DFT results

Compound	Space group	Case	Method	Result
Rb2K3Cl5	C2/m	(010) surface, 8.0 Å film	PBE0@PBE	computed minimum direct band gap 6.166 eV
tetragonal As$_{2}$Ga$_{3}$Sb	I$\bar{4}$m2	(100) surface plane, film thickness 10.3 Å	DFT (PBEsol)	average distance from each atom to its closest neighbor 2.488 Å; vertical distance between the film's topmost and bottommost nuclei 9.031 Å; closest atom–atom distance 2.433 Å